First-principles data

A Ga atom (bonded to 4 O and 1 H; to 4 O without the defect; 1.79 Å from the defect) at interstitial H (charge -1; as H on metal; nearest metals Zn at 1.7 Å, Ga at 1.8 Å, Ga at 2.7 Å, Zn at 2.8 Å and Zn at 3.0 Å) in amorphous gallium-zinc oxide (1:2 Ga:Zn) was studied in r2SCAN meta-GGA (remark: not checked against measurements; a learned potential made the glass; usually not the lowest form at this charge; includes a lasting rearrangement of the glass; without the cell's charged background, about 0.2 eV higher per unit of positive charge; with the core hole its sign may differ), where its Ga 1s binding energy shift in the initial-state approximation, relative to the Ga mean in the pristine film equals 0.25 eV and its initial-state chemical shift of the Ga 1s XPS binding energy from the same atom's defect-free value equals 0.16 eV.

Within r2SCAN meta-GGA, a Ga atom (bonded to 4 O; 2.73 Å from the defect) at interstitial H (charge -1; as a hydroxyl; nearest metals Ga at 2.3 Å, In at 2.6 Å, In at 2.7 Å, Ga at 2.7 Å and Ga at 2.7 Å) in amorphous indium-gallium oxide (1:1 In:Ga) (remark: not checked against measurements; a learned potential made the glass; metals trap two of the electrons, and in HSE06 such forms are almost never as stable as charge +1; includes a lasting rearrangement of the glass; without the cell's charged background, about 0.2 eV higher per unit of positive charge; with the core hole its sign may differ) is found to have a Ga 1s binding energy shift in the initial-state approximation, relative to the Ga mean in the pristine film of 0.01 eV and an initial-state chemical shift of the Ga 1s XPS binding energy from the same atom's defect-free value of 0.17 eV.

Within r2SCAN meta-GGA, a Ga atom (with a share of the trapped electrons; neighbours O at 1.89, 1.91 and 1.97 Å; nearest metal Ga at 2.53 Å; 3.12 Å from the defect) at an O vacancy holding one H (charge -1; as H on metal; the missing O was bonded to 2 Ga and 1 Zn; nearest metals Ga at 1.8 Å, Ga at 1.9 Å, Ga at 3.1 Å, Ga at 3.1 Å and Zn at 3.3 Å) in amorphous gallium-zinc oxide (2:1 Ga:Zn) (remark: not checked against measurements; a learned potential made the glass; metals trap two of the electrons; without the cell's charged background, about 0.2 eV higher per unit of positive charge; with the core hole its sign may differ) is found to have a Ga 1s binding energy shift in the initial-state approximation, relative to the Ga mean in the pristine film of 0.07 eV and an initial-state chemical shift of the Ga 1s XPS binding energy from the same atom's defect-free value of 0.14 eV.

Within r2SCAN meta-GGA, a Ga atom (bonded to 4 O; 3.33 Å from the defect) at an O vacancy (charge 0; the missing O was bonded to 3 Ga; nearest metals Ga at 1.4 Å, Ga at 1.7 Å, Ga at 2.0 Å, Ga at 3.3 Å and Ga at 3.7 Å) in amorphous oxide with a metal composition of In:Ga:Zn = 1:4:1 (remark: not checked against measurements; a learned potential made the glass; includes a lasting rearrangement of the glass; with the core hole its sign may differ) is found to have a Ga 1s binding energy shift in the initial-state approximation, relative to the Ga mean in the pristine film of 0.55 eV and an initial-state chemical shift of the Ga 1s XPS binding energy from the same atom's defect-free value of 0.63 eV.

A Ga atom (bonded to 4 O; 2.71 Å from the defect) at an O vacancy holding two H (charge +2; as one H on metal and a hydroxyl; the missing O was bonded to 2 In and 2 Zn; nearest metals Zn at 1.9 Å, In at 2.2 Å, In at 2.5 Å, Zn at 2.6 Å and Ga at 3.3 Å) in amorphous In-Ga-Zn oxide (In:Ga:Zn = 1:1:2) was studied in r2SCAN meta-GGA (remark: not checked against measurements; a learned potential made the glass; without the cell's charged background, about 0.2 eV higher per unit of positive charge; with the core hole its sign may differ), where its Ga 1s binding energy shift in the initial-state approximation, relative to the Ga mean in the pristine film equals -0.09 eV and its initial-state chemical shift of the Ga 1s XPS binding energy from the same atom's defect-free value equals 0.10 eV.

A Ga atom (with a share of the trapped electrons; neighbours O at 1.86, 1.88 and 2.00 Å; nearest metal Zn at 2.44 Å; 4.07 Å from the defect) at interstitial H (charge -1; as a hydroxyl; nearest metals Zn at 2.4 Å, In at 2.7 Å, In at 3.1 Å, Ga at 3.1 Å and Ga at 3.2 Å) in amorphous oxide with a metal composition of In:Ga:Zn = 4:1:1 was studied in r2SCAN meta-GGA (remark: not checked against measurements; a learned potential made the glass; it may ionize in a larger cell; metals trap two of the electrons, and in HSE06 such forms are almost never as stable as charge +1; includes a lasting rearrangement of the glass; without the cell's charged background, about 0.2 eV higher per unit of positive charge; with the core hole its sign may differ), where its Ga 1s binding energy shift in the initial-state approximation, relative to the Ga mean in the pristine film equals -0.13 eV and its initial-state chemical shift of the Ga 1s XPS binding energy from the same atom's defect-free value equals -0.25 eV.

A Ga atom (bonded to 4 O; 2.55 Å from the defect) at an O vacancy (charge +2; the missing O was bonded to 2 In and 1 Ga; nearest metals In at 1.6 Å, Ga at 2.6 Å, In at 2.6 Å, Ga at 3.1 Å and Ga at 3.6 Å) in amorphous In-Ga oxide (In:Ga = 1:2) was studied in r2SCAN meta-GGA (remark: not checked against measurements; a learned potential made the glass; includes a lasting rearrangement of the glass; without the cell's charged background, about 0.2 eV higher per unit of positive charge; with the core hole its sign may differ), where its Ga 1s binding energy shift in the initial-state approximation, relative to the Ga mean in the pristine film equals 0.02 eV and its initial-state chemical shift of the Ga 1s XPS binding energy from the same atom's defect-free value equals 0.29 eV.

Within r2SCAN meta-GGA, a Ga atom (with a share of the trapped electrons; neighbours O at 1.86, 1.91 and 1.95 Å; nearest metal Ga at 2.35 Å; 1.95 Å from the defect) at an O vacancy holding one H (charge -1; as H on metal; the missing O was bonded to 3 Ga; nearest metals Ga at 1.7 Å, Ga at 2.0 Å, Ga at 2.2 Å, Ga at 3.0 Å and Zn at 3.3 Å) in amorphous InGaZnO4 cooled from the melt at 3 K/ps (remark: not checked against measurements; a learned potential made the glass; metals trap two of the electrons, and in HSE06 such forms are almost never as stable as charge +1; without the cell's charged background, about 0.2 eV higher per unit of positive charge; with the core hole its sign may differ) is found to have a Ga 1s binding energy shift in the initial-state approximation, relative to the Ga mean in the pristine film of 0.22 eV and an initial-state chemical shift of the Ga 1s XPS binding energy from the same atom's defect-free value of -0.10 eV.

A Ga atom (bonded to 4 O; 3.38 Å from the defect) at an O vacancy with one H 2.2 Å away (charge -1; as H on metal; the missing O was bonded to 1 Ga and 2 Zn; the metals nearest to the vacant site are In at 1.6 Å, In at 1.8 Å, Ga at 2.5 Å, Zn at 2.6 Å and Zn at 3.2 Å) in amorphous oxide with a metal composition of In:Ga:Zn = 2:1:3 was studied in r2SCAN meta-GGA (remark: not checked against measurements; a learned potential made the glass; the structure isn't a minimum in HSE06; metals trap two of the electrons, and in HSE06 such forms are almost never as stable as charge +1; includes a lasting rearrangement of the glass; without the cell's charged background, about 0.2 eV higher per unit of positive charge; with the core hole its sign may differ), where its Ga 1s binding energy shift in the initial-state approximation, relative to the Ga mean in the pristine film equals 0.02 eV and its initial-state chemical shift of the Ga 1s XPS binding energy from the same atom's defect-free value equals 0.19 eV.

Within r2SCAN meta-GGA, a Ga atom (bonded to 4 O; 3.24 Å from the defect) at interstitial H (charge +1; as a hydroxyl; nearest metals Ga at 2.4 Å, Ga at 2.4 Å, Ga at 2.4 Å, Ga at 2.5 Å and Ga at 2.9 Å) in amorphous gallium-zinc oxide (5:1 Ga:Zn) (remark: not checked against measurements; a learned potential made the glass; without the cell's charged background, about 0.2 eV higher per unit of positive charge; with the core hole its sign may differ) is found to have a Ga 1s binding energy shift in the initial-state approximation, relative to the Ga mean in the pristine film of 0.19 eV and an initial-state chemical shift of the Ga 1s XPS binding energy from the same atom's defect-free value of 0.17 eV.

Within r2SCAN meta-GGA, a Ga atom (bonded to 4 O; 3.96 Å from the defect) at an O vacancy (charge 0; the missing O was bonded to 4 In; nearest metals In at 1.8 Å, In at 1.9 Å, In at 2.4 Å, In at 2.5 Å and Ga at 3.5 Å) in amorphous indium-gallium oxide (2:1 In:Ga) (remark: not checked against measurements; a learned potential made the glass; with the core hole its sign may differ) is found to have a Ga 1s binding energy shift in the initial-state approximation, relative to the Ga mean in the pristine film of 0.12 eV and an initial-state chemical shift of the Ga 1s XPS binding energy from the same atom's defect-free value of 0.01 eV.

A Ga atom (bonded to 4 O; 3.77 Å from the defect) at an O vacancy (charge 0; the missing O was bonded to 1 Ga and 2 Zn; nearest metals Ga at 1.5 Å, Zn at 1.6 Å, Zn at 1.7 Å, Zn at 3.5 Å and Zn at 3.6 Å) in amorphous Ga-Zn oxide (Ga:Zn = 1:1) was studied in r2SCAN meta-GGA (remark: not checked against measurements; a learned potential made the glass; with the core hole its sign may differ), where its Ga 1s binding energy shift in the initial-state approximation, relative to the Ga mean in the pristine film equals 0.21 eV and its initial-state chemical shift of the Ga 1s XPS binding energy from the same atom's defect-free value equals 0.01 eV.

Within r2SCAN meta-GGA, a Ga atom (bonded to 4 O; 3.42 Å from the defect) at an O vacancy with two H 2.2 and 4.7 Å away (charge +2; as one H on metal and a hydroxyl; the missing O was bonded to 2 In, 1 Ga and 1 Zn; the metals nearest to the vacant site are Zn at 2.0 Å, Ga at 2.1 Å, In at 2.5 Å, In at 2.9 Å and Ga at 3.2 Å) in amorphous oxide with a metal composition of In:Ga:Zn = 1:2:1 (remark: not checked against measurements; a learned potential made the glass; without the cell's charged background, about 0.2 eV higher per unit of positive charge; with the core hole its sign may differ) is found to have a Ga 1s binding energy shift in the initial-state approximation, relative to the Ga mean in the pristine film of 0.19 eV and an initial-state chemical shift of the Ga 1s XPS binding energy from the same atom's defect-free value of 0.00 eV.

A Ga atom (bonded to 4 O; 3.06 Å from the defect) at interstitial H (charge -1; as H on metal; nearest metals Ga at 1.7 Å, Zn at 1.8 Å, Ga at 2.7 Å, Ga at 3.1 Å and In at 3.2 Å) in amorphous In-Ga-Zn oxide (In:Ga:Zn = 2:3:1) was studied in r2SCAN meta-GGA (remark: not checked against measurements; a learned potential made the glass; usually not the lowest form at this charge; without the cell's charged background, about 0.2 eV higher per unit of positive charge; with the core hole its sign may differ), where its Ga 1s binding energy shift in the initial-state approximation, relative to the Ga mean in the pristine film equals -0.20 eV and its initial-state chemical shift of the Ga 1s XPS binding energy from the same atom's defect-free value equals 0.00 eV.

Within r2SCAN meta-GGA, a Ga atom (bonded to 4 O; 2.67 Å from the defect) at an O vacancy with one H 3.5 Å away (charge -1; as H on metal; the missing O was bonded to 2 In and 1 Zn; the metals nearest to the vacant site are In at 1.6 Å, Zn at 1.7 Å, Zn at 1.8 Å, In at 3.6 Å and Zn at 4.0 Å) in amorphous In-Ga-Zn oxide (In:Ga:Zn = 2:1:2) (remark: not checked against measurements; a learned potential made the glass; metals trap two of the electrons, and in HSE06 such forms are almost never as stable as charge +1; without the cell's charged background, about 0.2 eV higher per unit of positive charge; with the core hole its sign may differ) is found to have a Ga 1s binding energy shift in the initial-state approximation, relative to the Ga mean in the pristine film of 0.04 eV and an initial-state chemical shift of the Ga 1s XPS binding energy from the same atom's defect-free value of -0.05 eV.

A Ga atom (bonded to 4 O; 2.38 Å from the defect) at interstitial H (charge +1; as a hydroxyl; nearest metals Zn at 2.4 Å, Ga at 2.4 Å, In at 2.4 Å, In at 2.5 Å and Zn at 2.6 Å) in amorphous oxide with a metal composition of In:Ga:Zn = 5:1:3 was studied in r2SCAN meta-GGA (remark: not checked against measurements; a learned potential made the glass; without the cell's charged background, about 0.2 eV higher per unit of positive charge; with the core hole its sign may differ), where its Ga 1s binding energy shift in the initial-state approximation, relative to the Ga mean in the pristine film equals -0.21 eV and its initial-state chemical shift of the Ga 1s XPS binding energy from the same atom's defect-free value equals 0.21 eV.

Within r2SCAN meta-GGA, a Ga atom (bonded to 4 O; 3.89 Å from the defect) at interstitial H (charge +1; as a hydroxyl; nearest metals Ga at 2.3 Å, Ga at 2.6 Å, Ga at 2.8 Å, Ga at 2.8 Å and Ga at 2.8 Å) in amorphous indium-gallium oxide (1:5 In:Ga) (remark: not checked against measurements; a learned potential made the glass; without the cell's charged background, about 0.2 eV higher per unit of positive charge; with the core hole its sign may differ) is found to have a Ga 1s binding energy shift in the initial-state approximation, relative to the Ga mean in the pristine film of 0.08 eV and an initial-state chemical shift of the Ga 1s XPS binding energy from the same atom's defect-free value of 0.38 eV.

A Ga atom (bonded to 6 O; 3.90 Å from the defect) at an O vacancy (charge +2; the missing O was bonded to 3 Ga; nearest metals Ga at 2.1 Å, Ga at 2.2 Å, Ga at 3.0 Å, Ga at 3.1 Å and Ga at 3.3 Å) in amorphous-phase Ga2O3 was studied in r2SCAN meta-GGA (remark: not checked against measurements; a learned potential made the glass; without the cell's charged background, about 0.2 eV higher per unit of positive charge; with the core hole its sign may differ), where its Ga 1s binding energy shift in the initial-state approximation, relative to the Ga mean in the pristine film equals -0.15 eV and its initial-state chemical shift of the Ga 1s XPS binding energy from the same atom's defect-free value equals 0.20 eV.

Within r2SCAN meta-GGA, a Ga atom (bonded to 5 O; 3.18 Å from the defect) at an O vacancy holding one H (charge +1; as H on metal; the missing O was bonded to 3 In and 1 Zn; nearest metals In at 2.1 Å, In at 2.2 Å, Zn at 2.2 Å, In at 2.4 Å and Ga at 2.9 Å) in amorphous oxide with a metal composition of In:Ga:Zn = 3:1:1 (remark: not checked against measurements; a learned potential made the glass; without the cell's charged background, about 0.2 eV higher per unit of positive charge; with the core hole its sign may differ) is found to have a Ga 1s binding energy shift in the initial-state approximation, relative to the Ga mean in the pristine film of 0.13 eV and an initial-state chemical shift of the Ga 1s XPS binding energy from the same atom's defect-free value of -0.02 eV.

A Ga atom (neighbours O at 1.83, 1.86 and 1.91 Å; H at 1.60 Å; nearest metal In at 2.94 Å; 1.6 Å from the defect) at an O vacancy with one H 2.0 Å away (charge -1; as H on metal; the missing O was bonded to 3 In and 1 Ga; the metals nearest to the vacant site are Ga at 1.8 Å, In at 1.8 Å, In at 2.2 Å, In at 2.4 Å and Ga at 3.8 Å) in amorphous oxide with a metal composition of In:Ga:Zn = 3:2:1 was studied in r2SCAN meta-GGA (remark: not checked against measurements; a learned potential made the glass; it may ionize in a larger cell; metals trap two of the electrons, and in HSE06 such forms are almost never as stable as charge +1; without the cell's charged background, about 0.2 eV higher per unit of positive charge; with the core hole its sign may differ), where its Ga 1s binding energy shift in the initial-state approximation, relative to the Ga mean in the pristine film equals 0.07 eV and its initial-state chemical shift of the Ga 1s XPS binding energy from the same atom's defect-free value equals 0.10 eV.